Simulation summary

Formula, System, Theory, Remark, Result
"amorphous Si₃N₄ (NH₂: 4.3 nm⁻², NH: 4.3 nm⁻²)", "surface N atom (bonded to 3 Si, and to Hf of the adsorbate; 1.5 Å below the adsorbate-free surface's top heavy atom) beside intact adsorbed HfBr4, coverage 0.86 per nm²", r2SCAN ΔSCF on r2SCAN+rVV10 geometries, "its lab check passed, but had no case like this; one small patch, and a learned potential made the glass; the surface is metastable, as it has a lower form; at best metastable, as a reacted form is lower", "N 1s binding energy (referenced to the vacuum level of the adsorbate-free surface, calibrated to one measured line) 402.03 eV; ΔBE(N 1s) vs. the substrate peak 1.01 eV; N 1s core-level shift excluding final-state screening, relative to the same line of the substrate 1.41 eV; final-state (screening) contribution to the N 1s binding energy shift from the substrate line -0.40 eV"
F-terminated m-HfO₂(1̄11) (18.3 F nm⁻²), "N atom (bonded to 2 H and C, and to Hf of the surface; donating 2 H bonds to F) of intact adsorbed aniline, coverage 0.76 per nm²", PBEsol ΔSCF on r2SCAN+rVV10 geometries, "its lab check passed, but had no case like this; the surface is metastable, as it has a lower form; a bond of the surface opens", "N 1s binding energy (referenced to the vacuum level of the adsorbate-free surface, calibrated to one measured line) 406.73 eV"